- Co₂O₃ [R3̄]: r2SCAN+U 3d orbital population per Co atom (occupied states) 7.2, normalized first moment of the occupied Co 3d projected density of states about the VBM -2.06 eV, 2p orbital population per O atom (occupied states) 4.9, normalized first moment of the occupied O 2p projected density of states about the VBM -3.60 eV
- CaAu4ZnAl2 [R-3m]: r2SCAN 5d orbital population per Au atom (occupied states) 9.7, occupied Au 5d band centre relative to EF -5.28 eV, 3d orbital population per Zn atom (occupied states) 10, occupied Zn 3d band centre relative to EF -8.10 eV, 3p orbital population per Al atom (occupied states) 2.7, occupied Al 3p band centre relative to EF -3.78 eV
- CaPt₆CuB₂ [P6/mmm]: r2SCAN 5d orbital population per Pt atom (occupied states) 8.9, occupied Pt 5d band centre relative to EF -3.71 eV, 3d orbital population per Cu atom (occupied states) 9.9, occupied Cu 3d band centre relative to EF -2.01 eV, 2p orbital population per B atom (occupied states) 2.5, occupied B 2p band centre relative to EF -5.66 eV
- ZrV₂Ru₅B₂ [P4/mbm]: r2SCAN 2p orbital population per B atom (occupied states) 2.4, occupied B 2p band centre relative to EF -4.51 eV
- YRuSn [P6̄2m]: r2SCAN 5p orbital population per Sn atom (occupied states) 2.7, occupied Sn 5p band centre relative to EF -2.89 eV
- ordered Fe₃Ga₀.₅Al₀.₅ [Cmmm]: r2SCAN 3p orbital population per Al atom (occupied states) 2.6, occupied Al 3p band centre relative to EF -3.93 eV
- melilite-type Eu₂MgSi₂O₇: r2SCAN 2p orbital population per O atom (occupied states) 4.9, normalized first moment of the occupied O 2p projected density of states about the VBM -6.69 eV
- GdPuO₄ [I4₁/amd]: r2SCAN+U 5f orbital population per Pu atom (occupied states) 4.6, normalized first moment of the occupied Pu 5f projected density of states about the VBM -1.94 eV, 2p orbital population per O atom (occupied states) 4.7, normalized first moment of the occupied O 2p projected density of states about the VBM -2.61 eV
- CePt₂Al₂ [P4/nmm]: r2SCAN 3p orbital population per Al atom (occupied states) 2.1, occupied Al 3p band centre relative to EF -3.25 eV
- Mn₂Co₄Sn₂C [I4/mmm]: r2SCAN 3d orbital population per Mn atom (occupied states) 5.7, occupied Mn 3d band centre relative to EF -2.51 eV, 3d orbital population per Co atom (occupied states) 7.9, occupied Co 3d band centre relative to EF -1.92 eV, 5s orbital population per Sn atom (occupied states) 1.4, occupied Sn 5s band centre relative to EF -8.58 eV
- Sc₅Pt₄Al [P4/mmm]: r2SCAN 3d orbital population per Sc atom (occupied states) 1.8, occupied Sc 3d band centre relative to EF -2.83 eV, 5d orbital population per Pt atom (occupied states) 9.0, occupied Pt 5d band centre relative to EF -3.80 eV, 3p orbital population per Al atom (occupied states) 2.5, occupied Al 3p band centre relative to EF -2.60 eV
- MgScGaO4 [Imma]: r2SCAN 2p orbital population per O atom (occupied states) 5.1, normalized first moment of the occupied O 2p projected density of states about the VBM -1.92 eV
- Zr₆C₃ON₂ [C2/m]: r2SCAN 4d orbital population per Zr atom (occupied states) 2.6, occupied Zr 4d band centre relative to EF -3.98 eV, 2p orbital population per C atom (occupied states) 3.3, occupied C 2p band centre relative to EF -3.55 eV, 2p orbital population per O atom (occupied states) 5.0, occupied O 2p band centre relative to EF -6.57 eV
- ScTiNiCu [F4̄3m]: r2SCAN 3d orbital population per Cu atom (occupied states) 9.7, occupied Cu 3d band centre relative to EF -3.64 eV
- BaSn₂Ge₂ [I4/mmm]: r2SCAN 5p orbital population per Ba atom (occupied states) 6.0, occupied Ba 5p band centre relative to EF -14.47 eV, 5s orbital population per Sn atom (occupied states) 1.6, occupied Sn 5s band centre relative to EF -6.98 eV, 5p orbital population per Sn atom (occupied states) 2.6, occupied Sn 5p band centre relative to EF -3.32 eV
- Rb₂WBr₂F₄ [I4/mmm]: r2SCAN+U+rVV10 4p orbital population per Rb atom (occupied states) 6.0, normalized first moment of the occupied Rb 4p projected density of states about the VBM -10.01 eV, 5d orbital population per W atom (occupied states) 3.5, normalized first moment of the occupied W 5d projected density of states about the VBM -3.67 eV, 4p orbital population per Br atom (occupied states) 5.5, normalized first moment of the occupied Br 4p projected density of states about the VBM -2.02 eV
- CoMn₂Br₆ [C2/m]: r2SCAN+U+rVV10 3d orbital population per Co atom (occupied states) 7.3, normalized first moment of the occupied Co 3d projected density of states about the VBM -3.77 eV, 3d orbital population per Mn atom (occupied states) 5.2, normalized first moment of the occupied Mn 3d projected density of states about the VBM -3.25 eV, 4p orbital population per Br atom (occupied states) 5.6, normalized first moment of the occupied Br 4p projected density of states about the VBM -2.14 eV
- AuCu3-type YTl₃ [Pm3̄m]: r2SCAN 4d orbital population per Y atom (occupied states) 2.1, occupied Y 4d band centre relative to EF -2.08 eV, 6s orbital population per Tl atom (occupied states) 1.4, occupied Tl 6s band centre relative to EF -6.30 eV, 6p orbital population per Tl atom (occupied states) 1.8, occupied Tl 6p band centre relative to EF -2.87 eV
- Fr₂GeAs₂ [Ibam]: r2SCAN+rVV10 4s orbital population per Ge atom (occupied states) 1.3, normalized first moment of the occupied Ge 4s projected density of states about the VBM -9.05 eV, 4p orbital population per Ge atom (occupied states) 2.5, 4s orbital population per As atom (occupied states) 1.7, normalized first moment of the occupied As 4s projected density of states about the VBM -9.93 eV, 4p orbital population per As atom (occupied states) 4.0
- C11H6Fe3N2O8S2 [P-1]: r2SCAN+rVV10 3d orbital population per Fe atom (occupied states) 6.8, normalized first moment of the occupied Fe 3d projected density of states about the VBM -1.80 eV, 2p orbital population per C atom (occupied states) 2.3, normalized first moment of the occupied C 2p projected density of states about the VBM -5.75 eV, 2p orbital population per O atom (occupied states) 4.4, normalized first moment of the occupied O 2p projected density of states about the VBM -6.28 eV
- scheelite-type HoCrO₄: r2SCAN+U 5d orbital population per Ho atom (occupied states) 1.1, normalized first moment of the occupied Ho 5d projected density of states about the VBM -4.46 eV, 3d orbital population per Cr atom (occupied states) 3.9, normalized first moment of the occupied Cr 3d projected density of states about the VBM -4.61 eV, 2p orbital population per O atom (occupied states) 4.8, normalized first moment of the occupied O 2p projected density of states about the VBM -3.72 eV
- La2IrSn3 [Cm]: r2SCAN 5d orbital population per La atom (occupied states) 2.2, occupied La 5d band centre relative to EF -2.14 eV, 4f orbital population per La atom (occupied states) 0.2, occupied La 4f band centre relative to EF -1.53 eV, 5d orbital population per Ir atom (occupied states) 8.1, occupied Ir 5d band centre relative to EF -2.47 eV
- TiCuSi₂ [I4/mmm]: r2SCAN 3d orbital population per Ti atom (occupied states) 3.1, occupied Ti 3d band centre relative to EF -2.38 eV, 3d orbital population per Cu atom (occupied states) 9.7, occupied Cu 3d band centre relative to EF -4.01 eV, 3p orbital population per Si atom (occupied states) 3.0, occupied Si 3p band centre relative to EF -4.10 eV
- Ba₃Bi₂MnO₉ [P3̄m1]: r2SCAN+U 5p orbital population per Ba atom (occupied states) 5.9, occupied Ba 5p band centre relative to EF -11.69 eV, 6s orbital population per Bi atom (occupied states) 1.2, occupied Bi 6s band centre relative to EF -9.04 eV, 6p orbital population per Bi atom (occupied states) 1.2, occupied Bi 6p band centre relative to EF -5.09 eV